At the mBEEF level, C34H20F4O2 in P-1 (pressure: 1.5 GPa) (remark: doubtful) shows a mean electron mass of 2.25 m_e.

According to rev-vdW-DF2, C26H10F4S4 in P21/c (at 1 GPa) has a mean electron mass of 4.15 m_e.

At the PBEsol level, CsNa2SbSe4 in I-42m (under uniaxial strain of +1.6% in the [100] direction, other dimensions fixed) shows a mean electron mass of 0.74 m_e.

According to r2SCAN+D3(BJ), C16H10ZnN4O2 in P-1 (pressure: 2 GPa) (remark: doubtful) has a mean electron mass of 6.40 m_e.

According to PBEsol, Ga3BP4 in Amm2 (remark: doubtful) has a mean electron mass of 0.38 m_e.

At the PBEsol level, Li2MgBeN2 in R3m shows a mean electron mass of 0.38 m_e.

At the HSE06+D3(BJ) level, NbI5 (niobium pentaiodide) in P-1 (pressure: 6 GPa) (remark: doubtful) shows a mean electron mass of 1.30 m_e.

At the PBEsol level, CuMnO2 in P-1 ((001) plane strained biaxially by +2%, remaining dimensions unchanged) shows a mean electron mass of 0.87 m_e.

According to PBEsol, Mg6GeO8 in Fm-3m (under biaxial strain of +1.6% in the (001) plane) has a mean electron mass of 0.35 m_e.

At the r2SCAN+D4 level, C7H7NO2S4 in P21/c shows a mean electron mass of 3.51 m_e.

At the PBEsol level, layered hexagonal MgMoN2 (ε_[11-20] = -0.5%, uniaxial) shows a mean electron mass of 0.61 m_e.

At the LMBJ level, Ga2AsPO6 in R3m shows a mean electron mass of 0.47 m_e.